Computed values

| Formula | Symmetry | Case | Method | Remark | Workfunction [eV] |
|---|---|---|---|---|---|
| TiTaC(112̄0) slab | P3m1, No. 156 | 9.2 Å thick film | r2SCAN meta-GGA | - | 3.37 |
| CuScAsCl | R3m | sheet, 1 layer | PBE+D3(BJ) | doubtful | 3.74 |